1. amorphous InZnO_x (In/Zn = 5/1), In atom (bonded to 6 O; 3.26 Å from the defect) at an O vacancy with one H 2.8 Å away (charge -1; as H on metal; the missing O was bonded to 3 In; the metals nearest to the vacant site are In at 1.5 Å, In at 1.9 Å, In at 2.3 Å, In at 2.8 Å and In at 3.4 Å): r²SCAN (remark: not checked against measurements; a learned potential made the glass; metals trap two of the electrons, and in HSE06 such forms are almost never as stable as charge +1; without the cell's charged background, about 0.2 eV higher per unit of positive charge; with the core hole its sign may differ) initial-state In 1s binding-energy shift (relative to its element's mean in the defect-free film) -0.22 eV, initial-state In 1s binding-energy shift (relative to the same atom without the defect) -0.05 eV